Calculated properties

crystal & symmetry & system & theory & remark & result \\
\hline
Co₂Se₃ & - & (0001) surface slab, about 10 Å thick, with Cr for the outermost Co & HSE06 & doubtful: the cells may differ in a second way, such as a distortion that only some of them made, so their differences needn't come from the stated change & work function 5.89 eV \\
Ta₂W & I4/mmm, tetragonal & (001) face, 4.9 Å film & r2SCAN & - & surface energy 2.92 J/m2 \\
Fe₃Co₄ & - & (001) surface slab, about 10 Å thick ({100} on the underlying cubic axes), with Ni for the outermost Co & r2SCAN & - & net moment 2.07 μB/atom \\
Cd₂OSe & Pnma, orthorhombic & (100) face, 12.0 Å film & HSE06 & - & electron affinity 4.42 eV \\